First-principles data

amorphous Al2O3 with 7.2 OH per nm², reaction O-[C4H12NSi]* + Mo(NMe2)4 → O-Mo(NMe2)3* + [C4H12NSi]NMe2 (Mo(NMe2)4 = tetrakis(dimethylamido)molybdenum) at a full inhibitor layer of bis(dimethylamino)dimethylsilane (bound by SiMe2(NMe2)2 + H* → SiC4H12N* + C2H7N; 1.8 per nm²), 1.11 nm² cell, gas at 10 Pa by transition-state theory on HSE06-D3(BJ)//r2SCAN+rVV10 (remark: not checked against measurements; an unconfirmed saddle; its electronic state is in doubt; one patch of a glass that a learned potential made; the slab has a lower form; with estimated vibrations) → log10 of the first-order rate constant for reaction of the adsorbed species, in s⁻¹, at 250 °C -18.0
amorphous Si3N4 with 4.3 NH2 and 4.3 NH per nm², reaction MoO2Br2 → MoO2Br2* (in which the surface's Si-N bond parts) at a full inhibitor layer of acetic acid (bound by AcOH + NH2* → C2H3O2* + NH3; 4.3 per nm²), less one molecule per cell,, 1.16 nm² cell, gas at 10 Pa by transition-state theory on HSE06-D3(BJ)//r2SCAN+rVV10 (remark: not checked against measurements; its edge-sharing tetrahedra may be unusually reactive; one patch of a glass that a learned potential made; the slab has a lower form; with estimated vibrations) → log10 of the first-order rate constant for reaction of the adsorbed species, in s⁻¹, at 400 °C 3.7
OH-terminated amorphous SiO<sub>2</sub> (4.1 OH nm⁻²), reaction [C4H7O2]* + HfCl4 → Cl* + [C4H7O2]HfCl3 at a full inhibitor layer of butanoic acid (bound by nPrCOOH + OH* → C4H7O2* + H2O; 3.4 per nm²), less one molecule per cell,, A = 1.45 nm², P = 10 Pa by transition-state theory on HSE06-D3(BJ)//r2SCAN+rVV10 (remark: not checked against measurements; a higher saddle may lie on the way; an unconfirmed saddle; one patch of a glass that a learned potential made; the slab has a lower form; with estimated vibrations) → log10 of the first-order rate constant for reaction of the adsorbed species, in s⁻¹, at 250 °C -5.3
clean (100) surface of TiN, reaction TiCl4 → TiCl3* + Cl* at a full inhibitor layer of acetylacetone (enol) (bound by Hacac → C5H7O2* + ½ H2; 3.4 per nm²), A = 1.78 nm², P = 10 Pa by transition-state theory on optB88-vdW//r2SCAN+rVV10 (remark: not checked against measurements; the adsorbed precursor is ionized, so this holds only at about one per cell; with estimated vibrations) → log10 of the first-order rate constant for reaction of the adsorbed species, in s⁻¹, at 250 °C -3.7
aminated m-HfO<sub>2</sub>(001) with 3.8 bridging NH<sub>2</sub>/nm² and 3.8 bridging OH/nm², reaction BuSH → SBu* + H* (by S-H scission; BuSH = butanethiol), A = 1.06 nm², P = 10 Pa by transition-state theory on optB88-vdW//r2SCAN+rVV10 (remark: r2SCAN+rVV10 missed its lab check on sticking probabilities; the slab has a lower form; with estimated vibrations) → log10 of the first-order rate constant for reaction of the adsorbed species, in s⁻¹, at 250 °C 9.8
bare (110) face of tungsten, reaction [C4H7O]* + Hf(OtBu)4 → OtBu* + [C4H7O]Hf(OtBu)3* (Hf(OtBu)4 = tetrakis(tert-butoxo)hafnium) at a full inhibitor layer of butanal (bound by butanal → C4H7O* + ½ H2; 4.0 per nm²), A = 1.48 nm², P = 10 Pa by transition-state theory on optB88-vdW//r2SCAN+rVV10 (remark: not checked against measurements; from a constrained structure, not a true saddle; with estimated vibrations) → log10 of the first-order rate constant for reaction of the adsorbed species, in s⁻¹, at 250 °C -35.1
bare (0001) face of ruthenium, reaction [C6H17N2Si]* + Ru(EtCp)(NC4H4) → EtCp* + [C6H17N2Si]Ru(NC4H4)* (Ru(EtCp)(NC4H4) = (ethylcyclopentadienyl)(pyrrolyl)ruthenium) at a full inhibitor layer of bis(dimethylamino)dimethylsilane (bound by SiMe2(NMe2)2 → SiC6H17N2* + ½ H2; 1.9 per nm²), A = 1.57 nm², P = 10 Pa by transition-state theory on optB88-vdW//r2SCAN+rVV10 (remark: not checked against measurements; from a constrained structure, not a true saddle; with estimated vibrations) → log10 of the first-order rate constant for reaction of the adsorbed species, in s⁻¹, at 250 °C -25.2
amorphous Si2N2O with 1.7 NH2, 3.4 OH and 3.4 NH per nm², reaction N-H* + B2H6 → N-B2H5* + H2, 1.18 nm² cell, gas at 10 Pa by transition-state theory on HSE06-D3(BJ)//r2SCAN+rVV10 (remark: r2SCAN+rVV10 missed its lab check on sticking probabilities; a lower path may exist; its edge-sharing tetrahedra may be unusually reactive; one patch of a glass that a learned potential made; other bonds change too; the slab has a lower form; with estimated vibrations) → log10 of the first-order rate constant for reaction of the adsorbed species, in s⁻¹, at 250 °C -0.5
bare (110) face of molybdenum, reaction [C4H9S]* + MoCp2H2 → H* + [C4H9S]MoH(C5H5)2 (MoCp2H2 = bis(cyclopentadienyl)dihydridomolybdenum) at a full inhibitor layer of butanethiol (bound by BuSH → C4H9S* + ½ H2; 5.9 per nm²), A = 1.54 nm², P = 10 Pa by transition-state theory on optB88-vdW//r2SCAN+rVV10 (remark: not checked against measurements; a higher saddle may lie on the way; from a constrained structure, not a true saddle; other bonds change too; the top may be a constrained point on the way into the layer; with estimated vibrations) → log10 of the first-order rate constant for reaction of the adsorbed species, in s⁻¹, at 250 °C -39.7